compound; symmetry; case; functional; result
intermetallic FeTi2Ga2; No. 127; (001)-plane biaxial strain: -3%; PBEsol; "density of states within about 0.2 eV of the Fermi level 0.623 states/eV per atom; spin polarisation near the Fermi level -1.61 %; largest spin moment on one atom 1.467 μB; mean in-plane stress, positive in tension -8.376 GPa"
CoNi3Si4; R3; +2% biaxial strain in the (11-20) plane; r²SCAN; "density of states within about 0.2 eV of the Fermi level 0.261 states/eV per atom; energy relative to the unstrained cell 8.926 meV/atom; mean in-plane stress, positive in tension 6.353 GPa"
intermetallic Ti7Ni; No. 229; -; LDA; density of states within about 0.2 eV of the Fermi level 2.070 states/eV per atom
Fe6GaGe; P4/mmm; +3% biaxial strain in the (001) plane; TM; "density of states within about 0.2 eV of the Fermi level 0.460 states/eV per atom; spin polarisation near the Fermi level -49.23 %; largest spin moment on one atom 2.420 μB; energy relative to the unstrained cell 10.85 meV/atom; mean in-plane stress, positive in tension 4.143 GPa"